Re on Al's site at the 1/2⟨110⟩ edge dislocation in Al in Fm-3m (Burgers vector 1/2⟨110⟩, line along ⟨112⟩, glide plane (111), one defect per 9.8 Å of line) was studied in DFT (PBEsol), where its distance from Re to its nearest atom (in the bulk) equals 2.75 Å and its Löwdin charge of Re (in the bulk) equals 0.10 e.
Within RPBE//rev-vdW-DF2, Al(CH3)ClF(ads) → Al(CH3)F(ads) + Cl(ads) on Al-terminated Al3Ti(110) is found to have an activation barrier from the adsorbed reactant of 0.22 eV and an energy of the transition state relative to the gas-phase reactant of -0.84 eV.
Within r2SCAN meta-GGA, an O–Li defect pair (O_i–Li_i) in Si (ground-state configuration in each charge state) is found to have a relaxation volume (charge +1, Fermi level at the valence band top) of 17.7 Å³, a relaxation volume (charge +1, Fermi level at the conduction band bottom) of 14.9 Å³, a slope of the formation energy with tensile biaxial strain in the (001) plane (charge +1, Fermi level at the valence band top) of -136 meV/%, a slope of the formation energy with tensile strain under uniaxial stress along [110] (charge +1, Fermi level at the valence band top, minimum over orientations) of -115 meV/% and a slope of the formation energy with tensile strain under uniaxial stress along [110] (charge +1, Fermi level at the valence band top, maximum over orientations) of -12 meV/%.
SiCl4 adsorbed on Si-terminated PtSi(011) (axes b < a < c) was studied in rev-vdW-DF2, where its zero-point energy change on adsorption equals 0.02 eV, its net Bader charge on the adsorbate equals -0.04 e, its work function change on adsorption (one adsorbate per 1.58 nm²) equals -0.09 eV and its highest harmonic wavenumber of the adsorbate equals 592 cm-1.
SiO2 in P3121 (α-quartz structure, in tension along [2-1-10], other stresses relaxed) was studied in RPBE (remark: not checked against measurements; in r2SCAN an instability sets in before the peak; the crystal gives way abruptly), where its engineering tensile strain at the peak stress equals 30 %.
Within r2SCAN+rVV10, non-polar orthorhombic (Pbcn) HfO2 with Si on 6.25% of the cation sites, with the dopants filling adjacent cation planes in turn, normal to the polar phase's c axis (fully relaxed Hf30Si2O64 supercell) (remark: not checked against measurements) is found to have an energy relative to the polar Pca21 phase of 37.0 meV per formula unit.
Within r2SCAN-D4//ωB97X-D3(BJ), e + RhOF2 → F + RhOF+ + 2e (dissociative ionization, gas phase) (remark: not checked against measurements) is found to have a thermochemical threshold energy at 0 K of 13.87 eV.
Vacancy-mediated migration of Ti in AlNi in #221 (Ni-site substitutional–vacancy pair, vacancy also on the Ni site) was studied in r2SCAN meta-GGA, where its magnetic moment of Ti (at the transition state) equals 0.89 μB, its relaxation volume (at the transition state) equals 12.9 Å³, its shortest Ti-Al distance (at the transition state) equals 2.58 Å and its shortest Ti-Ni distance (at the transition state) equals 2.81 Å.
Within r2SCAN meta-GGA, a Ga atom (bonded to 4 O; 3.26 Å from the defect) at an O vacancy (charge +2; the missing O was bonded to 2 Ga and 1 Zn; nearest metals Ga at 2.2 Å, Zn at 2.3 Å, Ga at 2.6 Å, Zn at 3.0 Å and Ga at 3.3 Å) in amorphous InGaZnO4 of low density (5.24 g/cm³) (remark: not checked against measurements; a learned potential made the glass; the structure isn't a minimum in HSE06; includes a lasting rearrangement of the glass; without the cell's charged background, about 0.2 eV higher per unit of positive charge; with the core hole its sign may differ) is found to have an initial-state Ga 1s binding-energy shift (relative to its element's mean in the defect-free film) of -0.34 eV and an initial-state Ga 1s binding-energy shift (relative to the same atom without the defect) of -0.08 eV.
Within harmonic transition-state theory on r2SCAN+rVV10//rev-vdW-DF2, the elementary step CCHCHCCHCHCHCO* + * → CHCHCHCCHCHC* + CO* on Rh(211) (remark: the same calculation in rev-vdW-DF2 missed its lab check on barriers; the slab's lower magnetic state isn't used) is found to have a log10 of the forward rate constant in s⁻¹ (200 °C) of 10.3, a log10 of the forward rate constant in s⁻¹ (300 °C) of 10.9, a log10 of the forward rate constant in s⁻¹ (400 °C) of 11.3 and a log10 of the backward rate constant in s⁻¹ (300 °C, per site at unit coverages) of -1.3.
Within optB88-vdW//r2SCAN+rVV10, WF6 adsorbed on a full inhibitor layer of acetic acid (bound by AcOH + OH* → C2H3O2* + H2O; 5.4 per nm²), less one molecule per cell, on amorphous Al2O3 with 7.2 OH per nm² (1.11 nm² cell) (remark: not checked against measurements; one patch of a glass that a learned potential made; the reference layer relaxed to a lower form; the slab has a lower form) is found to have a molecular adsorption energy (negative if bound) of -0.66 eV.
SiBr2Cl2 surface species on a TaSi2(10-12) slab with silicon termination was studied in detailed balance with unit sticking on r2SCAN+rVV10//rev-vdW-DF2 (remark: the same calculation in rev-vdW-DF2 missed its lab check on binding energies), where its log10 of the desorption rate constant in s⁻¹ (200 °C) equals 12.4, its log10 of the desorption rate constant in s⁻¹ (300 °C) equals 13.1 and its log10 of the desorption rate constant in s⁻¹ (400 °C) equals 13.6.